Task: estimate the PBEsol at r2SCAN's lattice result for a bismuth–carbon defect pair (Bi_Si–C_Si) in diamond cubic Si (charge state +1, C_3v symmetry).
Answer: mean distance from C to 3 Si neighbours (for the defect's C, 64-site cell, one k-point) 1.979 Å